Computed values

the hcp Ru(0001) / 45.6 O atoms per nm² / hcp Ru(0001) junction, listed from the bottom up, close-packed rows parallel by r2SCAN + Landauer transport (remark: this method missed its lab check on sharp joins of pure metals; an idealized interface; a lower structure may exist) -> areal resistance 5.60 fΩ m², mean electron reflectivity 90.5 %, Landauer conductance per unit area 0.1617 ×10¹⁵ S/m²
amorphous InGaZnO4 (cooled at 3 K/ps), O atom (bonded to 1 Ga and 3 Zn; 3.76 Å from the defect) at an O vacancy (charge +2; the missing O was bonded to 1 In, 1 Ga and 1 Zn; nearest metals Ga at 2.2 Å, In at 2.3 Å, Zn at 2.3 Å, Zn at 2.7 Å and Zn at 3.2 Å) by r²SCAN (remark: such values missed their lab check; a learned potential made the glass) -> ¹⁷O QCC (C_Q) -3.31 MHz, asymmetry parameter of the nuclear quadrupole interaction 0.70
O_i point defect near the interface of a-HfO2 on a-InGaZn4O7, 1.2 Å into the amorphous HfO2 from interface 1, bonded to 2 O at charge +2, bonded to 2 Hf + 1 Zn at charge -2, Fermi level at the VBM of amorphous InGaZn4O7, against O2 molecules by r²SCAN (remark: one site in one model; the defect moves or rebonds away from this site; not checked against measurements) -> formation energy (q = 0) 0.33 eV, formation energy (q = -1) 1.32 eV
interstitial H in amorphous Ga-Zn oxide (Ga:Zn = 1:1) by HSE06 (remark: a learned potential made the glass; not checked against measurements; the RPA puts such levels lower in energy) -> standard deviation of ε(+1/-1) across sites (hydride only for q = -1) 0.18 eV
first intermediate in the aqueous cleavage of the Si-N bond of SiF3-NHSi(OH)3 (a cluster model of silicon nitride) by HF with H3O⁺, 3 further explicit waters, etchant at 1 mol/L, its parts already together, associative path; at this point: adduct by B3LYP-D4/C-PCM -> length of the Si–N bond to the leaving group 1.719 Å
N,N'-dimethylacetamidinate adsorbates on the Ni/Si-terminated NiSi(111) surface, 1.16 nm² cell, Me-amd: N,N'-dimethylacetamidinate by optB88-vdW//rev-vdW-DF2 (remark: not checked against measurements; a forced packing, past saturation) -> mean energy of formation per adspecies at a surface density of 4.3 nm⁻², relative to CH4(g), NH3(g) and H2(g) 3.49 eV, mean energy of formation per adspecies at a surface density of 5.2 nm⁻², relative to CH4(g), NH3(g) and H2(g) 4.20 eV
reaction SbFBr2⁺(g) → SbFBr⁺(g) + Br(g) by ωB97M-V//ωB97X-D3(BJ) (remark: not checked against measurements) -> dissociation energy D_0 1.04 eV
Al on Ta's site in a stack of monoclinic HfO2(001) between TaN(001) electrodes, in the electrode's outer plane at interface 1, at a site bonded to 4 N + 1 O, 7.5×10¹³ per cm² by HSE06 (remark: one site in one model; unstable Bader basins) -> charge state of the Al atom by Bader charge partitioning 2.46 e
zinc-blende gallium(III) antimonide, antimony-site boron, charge -2, no free-carrier scattering by r2SCAN + T-matrix and Boltzmann transport (remark: this method missed its lab check on dopants that give free carriers; the defect's scattering is probably a little low) -> κph (T = 300 K, n_def = 1 × 10¹⁷ cm⁻³) 36.2 W/m-K, κ_lat(300 K) at a defect concentration of 1×10¹⁸ cm⁻³ 35.9 W/m-K, κph (T = 300 K, n_def = 1 × 10¹⁹ cm⁻³) 33.5 W/m-K, lattice thermal conductivity (LTC) with 1 × 10^20 defects/cm^3 at T = 300 K 22.4 W/m-K, κ_lat(300 K) at a defect concentration of 1×10²¹ cm⁻³ 8.77 W/m-K
β-gallium sesquioxide, gallium-site tin, octahedral Ga site, charge +1, no free-carrier scattering, averaged over directions by r2SCAN + T-matrix and Boltzmann transport (remark: this method missed its lab check on dopants that give free carriers; the defect's scattering is probably a little low) -> critical defect density nc for a 10% loss of lattice thermal conductivity (LTC) at 300 K 1.8e+20 per cm³
3C-SiC (F-43m) with N on 1.56% of the C sites (7.6×10²⁰ cm⁻³), periodic array of neutral dopants, at the undoped r2SCAN lattice, no spin-orbit coupling by TASK on r2SCAN geometries (remark: the same calculation in HSE06 missed its lab check) -> optical mass m_opt of the unperturbed host bands filled to the same electron concentration 0.322 m0, unscreened plasmon energy of the undoped host at matched electron density in the rigid-band approximation (RBA) 1.80 eV
aqueous Ge–Si scission in a Ge(SiH3)(OH)2-SiH3 cluster used to model SiGe (H2O as the attacking species, F⁻ as the assisting anion), 3 further explicit waters, etchant at 1 mol/L, associative path by ωB97M-V/SMD//B3LYP-D4 (remark: this method missed its lab check) -> electronic energy of the pre-reaction complex with respect to the separated reactants -50.9 kJ/mol, electronic energy of the first transition state (Ge–O bond formation with 3 hydrogen transfers) with respect to the isolated reactants 31.4 kJ/mol, relative electronic energy of the first intermediate (adduct, separated reactants = 0) 13.7 kJ/mol, ΔE_elec of the Ge–Si bond-breaking transition state TS2 vs. separated reactants 68.8 kJ/mol, ΔE_elec of INT2 (bond broken, new group on the center) vs. separated reactants 70.5 kJ/mol, E(TS3) − E(separated reactants) for the step with 2 H transfers 83.4 kJ/mol
CCCCC dissociation into CCC and C2 on the Al-terminated (110) surface of γ-TiAl by r2SCAN+rVV10//rev-vdW-DF2 (remark: the same calculation in rev-vdW-DF2 missed its lab check; the saddle has no imaginary mode on a rigid slab; the barrier may be too low, as DFT didn't follow the whole path; the slab's lower magnetic state isn't used) -> forward barrier Ea,fwd, referenced to the adsorbed reactant 1.36 eV
MgCl2 (10-14), reaction Mg* + Cl* + HNMe2(g) → Mg(NMe2)* + HCl(g) at a top Mg atom (originally bonded to 5 Cl), 1.56 nm² cell by HSE06-D3(BJ)//r2SCAN+rVV10 (remark: not checked against measurements) -> energy of reaction for ligand uptake 1.14 eV
[Ce(H2PO4)(H2O)7]2+ cation in aqueous media, square antiprismatic, doublet, ligand bound by 1 phosphoryl O, protonated at phosphoryl O ×2; ligand, in any protonation state: phosphate by ωB97M-V/SMD//B3LYP-D4 with no outer waters -> q_IAO(Ce) 1.54 e, total IAO charge on coordinated H2PO4 -0.71 e, IAO group charge averaged over the water ligands 0.17 e, most positive IAO partial charge among the hydrogen atoms 0.436 e, unpaired spin population on the Ce atom 1.01
indium mononitride (#186), shear displacement of 1/3[2-1-10] across the (0001) slip plane, in the shuffle set by r²SCAN (remark: not checked against measurements) -> unstable stacking-fault energy, also relaxed sideways 1458 mJ/m², normalised shear displacement at the peak of the γ-line, relaxed laterally and along the normal 0.5
the reaction Hf(N(CH3)2)N* + H* → HfN* + HN(CH3)2* on Hf/N-terminated HfN(100) by rev-vdW-DF2 (remark: the program warned about an electronic state; the saddle is only one stage's, and another may be higher; DFT didn't follow the whole path) -> Hf-N bond length in the transition state (breaking bond) 2.65 Å, forming N-H bond distance at the TS 1.04 Å, ν‡ (magnitude of the imaginary frequency, fixed slab) 93 cm⁻¹, q_ads(TS), net Bader charge -0.30 e, ΔE_ZPE‡ for the forward reaction 0.17 eV
wolfram (#229), W-site Nb impurity at the screw dislocation (b = 1/2⟨111⟩), Burgers vector 1/2⟨111⟩, line along ⟨111⟩, one defect per 8.2 Å of line by RPBE on PBEsol geometries (remark: the same calculation in r2SCAN missed its lab check; only the best place tried, as it's hardly bound or is repelled) -> defect–dislocation interaction energy, with attraction counted as positive 0.02 eV
ordered Hf0.5Zr0.5O2 (#7), oxygen-site fluorine next to oxygen-site nitrogen, an ordered alloy, in its lowest form at each charge by r²SCAN (remark: not checked against measurements) -> relaxation volume for q = -1, EF at the VBM 4.9 Å3, relaxation volume for q = -1, EF at the CBM 2.8 Å3
gas-phase dissociation TaF5(thf) → TaF4(thf) + F, thf: tetrahydrofuran by PBE0-D3(BJ)//ωB97X-D3(BJ) (remark: not checked against measurements) -> bond dissociation energy at 0 K 6.20 eV
Pbca-HfO2 (antipolar orthorhombic polymorph), clamped to the polar phase's (101) plane at -3% biaxial strain, in its own lowest orientation by HSE06 on r2SCAN+rVV10 geometries (remark: not checked against measurements) -> energy relative to the polar orthorhombic Pca2_1 film -29.6 meV per formula unit
dissociative electron attachment to gas-phase MoO(OH)2 producing MoO(OH)⁻ and OH by r2SCAN-D4//ωB97X-D3(BJ) (remark: not checked against measurements; a ground state's spin is unsure) -> thermodynamic energy threshold E_thr at 0 K 3.57 eV
dissociation of WCl5* into WCl4* and Cl* on the Si-terminated (112) surface of tetragonal WSi2 precovered with 14.5 Si/nm², 1.24 nm² cell by rev-vdW-DF2 (remark: this method puts whole depositions too far uphill; the surface itself rearranges; an adsorbed state may be short-lived; the search may have missed a lower arrangement of the layer) -> ΔE of reaction with adsorbates at infinite separation -0.83 eV
SiH2(NHtBu)2 adsorbed on Si(100)-(2×1), with one Cl on each dimer atom, coverage 0.42 per nm², intact by ωB97M-V//r2SCAN+rVV10 (remark: not checked against measurements) -> adsorbate binding energy Eb (more negative = stronger binding) -0.56 eV
amorphous indium gallium zinc oxide with an atomic ratio of In:Ga:Zn = 10:1:1, In atom (bonded to 5 O at 2.07 to 2.21 Å), defect-free, quenched sample 2 by HSE06 on r2SCAN geometries (remark: such values missed their lab check, which had only other elements; a learned potential made the glass) -> ¹¹⁵In quadrupolar coupling constant C_Q 372 MHz
OH-terminated amorphous SiO2 (4.1 OH nm⁻²), tetrakis(ethylmethylamido)hafnium adsorbed on a full inhibitor layer of trimethoxy(propyl)silane (bound by Si(nPr)(OMe)3 + H* → SiC5H13O2* + CH4O; 2.8 per nm²), less one molecule per cell,, 1.45 nm² cell by r2SCAN+rVV10 (remark: crowded by its periodic images; one patch of a glass that a learned potential made; the slab has a lower form) -> d_min(N_molecule–H_surface) 1.75 Å, elevation of the precursor's Hf above the highest non-hydrogen atom of the undisturbed layer -0.5 Å, net Bader charge of the adsorbed molecule 0.10 e
scandium monosilicide (#63) by PBEsol + defect scattering theory (remark: not checked against measurements; this defect holds the excess only below a site fraction of about 5e-15 at 400 °C) -> dilute-limit residual resistivity increase per at.% of excess Si, off-stoichiometry accommodated by vacancies on the Sc sublattice 79.8 μΩ·cm
amorphous-phase Al2SiO5, reaction Si-O + NH3 → Si-NH2 + H-O of one molecule with one Si-O bond, at one 1.61 Å bond picked for a low transition state, with the attacked Si bonded to 4 O, and the leaving O to 1 Si and 1 Al at an angle of 122° to the bond by transition-state theory on r2SCAN+rVV10 (remark: not checked against measurements; a learned potential made the glass; other bonds change too; the search is unsure in glasses with a metal; includes the molecule's move from another atom, where it may react more easily; rough, as the saddle's unstable mode wasn't resolved; the attacked bond doesn't fully break; no tunnelling or back reaction) -> log10 rate coefficient (s⁻¹, molecule already at the bond, 400 °C) 3.8, log10 rate coefficient (s⁻¹, molecule already at the bond, 900 °C) 7.7
P-4m2 Si3Ge with 3.8×10²⁰ Sb atoms/cm³ occupying 3.12% of the Ge positions, ordered alloy, periodic array of neutral dopants, at the undoped r2SCAN lattice, no spin-orbit coupling by LAK on r2SCAN geometries (remark: the same calculation in HSE06 missed its lab check; the sampled k-points may miss some valleys) -> EF − E_VBM 1.154 eV, optical (conductivity) effective mass of electrons 0.439 m0, bare plasma frequency ωp 1.09 eV
polar orthorhombic (Pca21) HfO2 with Ti on 6.25% of the cation sites, (111) film at -3% biaxial strain, one quasi-random Hf30Ti2O64 cell by r2SCAN+rVV10 -> unit-cell volume per cation site 31.64 Å3, avg. polar displacement of anions vs. ideal fluorite lattice sites 0.308 Å, average in-plane normal stress, (σ1 + σ2)/2, tension positive -14.2 GPa
cubic gallium monoarsenide, arsenic-on-gallium antisite defect next to a hydrogen interstitial, charge -1, atom: As with 1 H at 1.57 Å and 4 As at 2.57 to 2.96 Å, part of the defect by PBEsol ΔSCF on r2SCAN geometries (remark: such values missed their lab check; one k-point can split like atoms by about 0.3 eV; less sure, as charge may have moved towards the hole) -> As 3d binding energy shift with respect to the pristine bulk 0.05 eV
β-ZrF4 (100) surface, reaction Zr(OCH3)3* + F* → Zr vacancy + ZrF(OCH3)3(g) at a top Zr atom (originally bonded to 6 F), 1.54 nm² cell by ωB97M-V//r2SCAN+rVV10 (remark: not checked against measurements; a state may be metastable) -> desorption energy (E_des) of the etch product 4.12 eV